Simulation summary

Calculations on Ba2Sr7 (space group P-3m1) with r2SCAN+D3(BJ)+SOC yield an electronic DOS in a window of about ±0.2 eV centered on the Fermi energy of 1.408 states/eV per atom.
Calculations on the (100) AgZn<sub>2</sub>AlSe<sub>4</sub> surface (space group I-42m, no. 121) (11.5 Å thick) with vdW-DF-cx yield a CBM depth below vacuum of 4.6 eV.
Calculations on HfZr<sub>4</sub>Se<sub>10</sub> (space group C2/m, no. 12) with PET-OMat-S+D3(BJ) (machine-learned potential) yield an atomic volume of 24 Å3/atom.
With HSE06 hybrid DFT, we obtain for neutral Hg on the Se site in Na<sub>2</sub>HgSe<sub>2</sub> (space group I4/mmm, no. 139) (periodic cell with 25 atoms) a calculated widest DOS gap near the Fermi level E<sub>F</sub> of 1.377 eV and a calculated electronic gap between occupied and empty levels of 1.377 eV.
With SevenNet-0 (machine-learned potential), we obtain for TlLi$_{2}$AsSe$_{3}$S (space group Cm, #8) (remark: doubtful: it relaxed to a cell whose proportions differ from the given one's by over 8%) a K<sub>0</sub> of 18 GPa.
With DFT-LDA, we obtain for Pt<sub>2</sub>Te<sub>3</sub> (space group R-3m, no. 166) an electronic DOS in a window of about ±0.4 eV centered on the Fermi energy of 0.336 states/eV per atom.
With optB88-vdW, we obtain for a neutral Cd vacancy (site 2 of 2) in Cd<sub>4</sub>Sn<sub>5</sub>GeO<sub>16</sub> (space group P-1, no. 2) (periodic cell with 26 atoms) a total spin magnetic moment of the cell of 2 μB and a largest atomic spin magnetic moment of 0.741 μB.
Calculations on a neutral Mo vacancy in MoPt<sub>6</sub>Pd (space group P4/mmm, no. 123) (periodic cell with 32 atoms) with r2SCAN meta-GGA yield an electronic DOS in a window of about ±0.4 eV centered on the Fermi energy of 1.010 states/eV per atom.